Computed values

Task: estimate the a collision-limit estimate on PBE0-D3(BJ) result for the gas-phase reaction SiH3(OtBu) → SiH2(OtBu) + H (remark: not checked against measurements).
Answer: log10 of an upper bound on the high-pressure rate constant in s⁻¹ (200 °C) -23.4, log10 of an upper bound on the high-pressure rate constant in s⁻¹ (300 °C) -16.3 and log10 of an upper bound on the high-pressure rate constant in s⁻¹ (400 °C) -11.4

Task: estimate the a collision-limit estimate on ωB97M-V//PBE0-D3(BJ) result for the gas-phase reaction GeCl(NH2)3 → Ge(NH2)3 + Cl (remark: not checked against measurements).
Answer: log10 of an upper bound on the high-pressure rate constant in s⁻¹ (200 °C) -28.9, log10 of an upper bound on the high-pressure rate constant in s⁻¹ (300 °C) -20.9 and log10 of an upper bound on the high-pressure rate constant in s⁻¹ (400 °C) -15.3

Q: What does a collision-limit estimate on CCSD(T)//PBE0-D3(BJ) give for the gas-phase reaction InCpMe2 → InMe2 + Cp (remark: not checked against measurements)?
A: The log10 of an upper bound on the high-pressure rate constant in s⁻¹ (200 °C) is -8.8, the log10 of an upper bound on the high-pressure rate constant in s⁻¹ (300 °C) is -3.8 and the log10 of an upper bound on the high-pressure rate constant in s⁻¹ (400 °C) is -0.3.

Task: estimate the a collision-limit estimate on r²SCAN-D4//PBE0-D3(BJ) result for the gas-phase reaction SiMe3(NSi2H6) → SiMe3 + NSi2H6 (NSi2H6: disilylamido) (remark: not checked against measurements).
Answer: log10 of an upper bound on the high-pressure rate constant in s⁻¹ (200 °C) -29.5, log10 of an upper bound on the high-pressure rate constant in s⁻¹ (300 °C) -20.9 and log10 of an upper bound on the high-pressure rate constant in s⁻¹ (400 °C) -14.9

Task: estimate the a collision-limit estimate on ωB97M-V//PBE0-D3(BJ) result for the gas-phase reaction Mg(acac)2 → Mg(acac) + acac (acac: acetylacetonato) (remark: not checked against measurements).
Answer: log10 of an upper bound on the high-pressure rate constant in s⁻¹ (200 °C) -37.6, log10 of an upper bound on the high-pressure rate constant in s⁻¹ (300 °C) -27.3 and log10 of an upper bound on the high-pressure rate constant in s⁻¹ (400 °C) -20.1

Task: estimate the a collision-limit estimate on CCSD(T)//PBE0-D3(BJ) result for the gas-phase reaction BMe3 → BMe2 + Me (remark: not checked against measurements).
Answer: log10 of an upper bound on the high-pressure rate constant in s⁻¹ (200 °C) -28.5, log10 of an upper bound on the high-pressure rate constant in s⁻¹ (300 °C) -20.2 and log10 of an upper bound on the high-pressure rate constant in s⁻¹ (400 °C) -14.4

Task: estimate the a collision-limit estimate on CCSD(T)//PBE0-D3(BJ) result for the gas-phase reaction Ge(dmae)2 → Ge(dmae) + dmae (dmae: 2-dimethylaminoethoxo) (remark: not checked against measurements).
Answer: log10 of an upper bound on the high-pressure rate constant in s⁻¹ (200 °C) -23.8, log10 of an upper bound on the high-pressure rate constant in s⁻¹ (300 °C) -15.9 and log10 of an upper bound on the high-pressure rate constant in s⁻¹ (400 °C) -10.3

Task: estimate the a collision-limit estimate on CCSD(T)//PBE0-D3(BJ) result for the gas-phase reaction SiH2Cl2 → SiH2Cl + Cl (remark: not checked against measurements).
Answer: log10 of an upper bound on the high-pressure rate constant in s⁻¹ (200 °C) -33.1, log10 of an upper bound on the high-pressure rate constant in s⁻¹ (300 °C) -24.4 and log10 of an upper bound on the high-pressure rate constant in s⁻¹ (400 °C) -18.2

Q: What does a collision-limit estimate on CCSD(T)//PBE0-D3(BJ) give for the gas-phase reaction AlCl2(acac) → AlCl2 + acac (acac: acetylacetonato) (remark: not checked against measurements)?
A: The log10 of an upper bound on the high-pressure rate constant in s⁻¹ (200 °C) is -43.6, the log10 of an upper bound on the high-pressure rate constant in s⁻¹ (300 °C) is -32.3 and the log10 of an upper bound on the high-pressure rate constant in s⁻¹ (400 °C) is -24.4.

Q: What does a collision-limit estimate on r²SCAN-D4//PBE0-D3(BJ) give for the gas-phase reaction TeMe(NEt2) → TeMe + NEt2 (remark: not checked against measurements; spin-orbit coupling is treated only roughly)?
A: The log10 of an upper bound on the high-pressure rate constant in s⁻¹ (200 °C) is 3.2, the log10 of an upper bound on the high-pressure rate constant in s⁻¹ (300 °C) is 6.0 and the log10 of an upper bound on the high-pressure rate constant in s⁻¹ (400 °C) is 7.9.

Task: estimate the a collision-limit estimate on CCSD(T)//PBE0-D3(BJ) result for the gas-phase reaction AsMe2(OtBu) → AsMe2 + OtBu (remark: not checked against measurements).
Answer: log10 of an upper bound on the high-pressure rate constant in s⁻¹ (200 °C) -14.9, log10 of an upper bound on the high-pressure rate constant in s⁻¹ (300 °C) -8.9 and log10 of an upper bound on the high-pressure rate constant in s⁻¹ (400 °C) -4.7

Task: estimate the a collision-limit estimate on CCSD(T)//PBE0-D3(BJ) result for the gas-phase reaction MoO2Cl2(SMe2) → MoO2Cl2 + Me2S (remark: not checked against measurements).
Answer: log10 of an upper bound on the high-pressure rate constant in s⁻¹ (200 °C) 11.9 and log10 of an upper bound on the high-pressure rate constant in s⁻¹ (300 °C) 13.0

Q: What does a collision-limit estimate on r²SCAN-D4//PBE0-D3(BJ) give for the gas-phase reaction GaCl2(SMe) → GaCl2 + SMe (remark: not checked against measurements)?
A: The log10 of an upper bound on the high-pressure rate constant in s⁻¹ (200 °C) is -15.3, the log10 of an upper bound on the high-pressure rate constant in s⁻¹ (300 °C) is -9.4 and the log10 of an upper bound on the high-pressure rate constant in s⁻¹ (400 °C) is -5.2.

Task: estimate the a collision-limit estimate on ωB97M(2)//PBE0-D3(BJ) result for the gas-phase reaction MoO2Cl2(OH2) → MoO2Cl2 + H2O (remark: not checked against measurements).
Answer: log10 of an upper bound on the high-pressure rate constant in s⁻¹ (200 °C) 12.8

Task: estimate the a collision-limit estimate on ωB97M-V//PBE0-D3(BJ) result for the gas-phase reaction Ga(iPrCp)3 → Ga(iPrCp)2 + iPrCp (remark: not checked against measurements; a species has a lower, rearranged form).
Answer: log10 of an upper bound on the high-pressure rate constant in s⁻¹ (200 °C) -6.0, log10 of an upper bound on the high-pressure rate constant in s⁻¹ (300 °C) -1.0 and log10 of an upper bound on the high-pressure rate constant in s⁻¹ (400 °C) 2.5

Q: What does a collision-limit estimate on PBE0-D3(BJ) give for the gas-phase reaction BiH2 → BiH + H (remark: not checked against measurements; spin-orbit coupling is treated only roughly)?
A: The log10 of an upper bound on the high-pressure rate constant in s⁻¹ (200 °C) is -6.9, the log10 of an upper bound on the high-pressure rate constant in s⁻¹ (300 °C) is -3.0 and the log10 of an upper bound on the high-pressure rate constant in s⁻¹ (400 °C) is -0.3.